DFT results

r²SCAN run on Zr5TaSi4 (P4/m) finished: mean phonon frequency (Zr) = 180 cm-1, mean phonon frequency (Ta) = 124 cm-1, mean phonon frequency (Si) = 322 cm-1
r²SCAN run on ZnPdGaO4 (C2/m) finished: rms displacement at 298 K (Ga, a) = 0.063 Å, rms displacement at 298 K (Ga, b) = 0.075 Å, rms displacement at 298 K (Ga, c) = 0.069 Å, rms displacement at 298 K (O, a) = 0.072 Å, rms displacement at 298 K (O, b) = 0.082 Å, rms displacement at 298 K (O, c) = 0.080 Å